Computed values

When holes in CdPtF6 in R-3 is calculated with r2SCAN + SOC (remark: The holes are so heavy that they may hop rather than move in bands, which the calculation assumes), the absolute Seebeck coefficient S(T = 900 K) at doping level N = 1e+18 cm⁻³ is 846 μV/K, the absolute Seebeck coefficient S(T = 900 K) at doping level N = 1e+19 cm⁻³ is 648 μV/K, the absolute Seebeck coefficient S(T = 900 K) at doping level N = 1e+20 cm⁻³ is 449 μV/K and the absolute Seebeck coefficient S(T = 900 K) at doping level N = 1e+21 cm⁻³ is 246 μV/K.

When CB electrons in Ba<sub>3</sub>(BO<sub>3</sub>)P in P6<sub>3</sub>/mmc, no. 194 is calculated with r2SCAN + SOC, the absolute Seebeck coefficient S(T = 900 K) at doping level N = 1e+18 cm⁻³ is -720 μV/K, the absolute Seebeck coefficient S(T = 900 K) at doping level N = 1e+19 cm⁻³ is -522 μV/K, the absolute Seebeck coefficient S(T = 900 K) at doping level N = 1e+20 cm⁻³ is -326 μV/K and the absolute Seebeck coefficient S(T = 900 K) at doping level N = 1e+21 cm⁻³ is -149 μV/K.

When K2PrCl5 in Pnma is calculated with r2SCAN+rVV10, the ω<sub>max</sub> is 263 cm⁻¹, the frequency of the uppermost LO branch as q → 0 is 263 cm⁻¹, the average phonon frequency is 139 cm⁻¹, the Debye temperature Θ<sub>D</sub> based on the mean phonon frequency ⟨ω⟩ is 267 K, the largest gap in the phonon spectrum is 0 cm⁻¹ and the vibrational energy at 0 K is 25.9 meV/atom.

When holes in Cu2CdSiSe4 in Pmn21 is calculated with HSE06 + SOC, the absolute Seebeck coefficient S(T = 600 K) at doping level N = 1e+18 cm⁻³ is 598 μV/K, the absolute Seebeck coefficient S(T = 600 K) at doping level N = 1e+19 cm⁻³ is 402 μV/K, the absolute Seebeck coefficient S(T = 600 K) at doping level N = 1e+20 cm⁻³ is 225 μV/K and the absolute Seebeck coefficient S(T = 600 K) at doping level N = 1e+21 cm⁻³ is 105 μV/K.

We ran r2SCAN+rVV10 and r2SCAN on AsOF in P2<sub>1</sub>, no. 4 and found that its single-crystal elastic constant C11 is 28.1 GPa, its single-crystal elastic constant C12 is -3.7 GPa, its single-crystal elastic constant C13 is 5.6 GPa, its single-crystal elastic constant C22 is 42.1 GPa, its single-crystal elastic constant C23 is 20.4 GPa and its single-crystal elastic constant C33 is 26.1 GPa.

We ran DFT-r2SCAN on L10 MnIr and found that its root mean square atomic displacement (Mn, ∥ c, 298 K) is 0.056 Å, its r.m.s. amplitude of thermal vibration of Mn transverse to the c-axis at T = 298 K is 0.060 Å, its root mean square atomic displacement (Ir, ∥ c, 298 K) is 0.058 Å and its r.m.s. amplitude of thermal vibration of Ir transverse to the c-axis at T = 298 K is 0.051 Å.

When palladinite (palladium monoxide) is calculated with DFT-r2SCAN (remark: may be too low, without LO-TO splitting), the ω<sub>max</sub> is 636 cm⁻¹.

We ran DFT-r2SCAN on TiFeIrGa in F-43m, no. 216 and found that its phonon contribution to the Helmholtz free energy (T = 50 K) is 38 meV/atom, its phonon contribution to the Helmholtz free energy (T = 100 K) is 36 meV/atom, its phonon contribution to the Helmholtz free energy (T = 200 K) is 22 meV/atom, its phonon contribution to the Helmholtz free energy (T = 298 K) is -2 meV/atom, its phonon contribution to the Helmholtz free energy (T = 600 K) is -117 meV/atom and its phonon contribution to the Helmholtz free energy (T = 1000 K) is -329 meV/atom.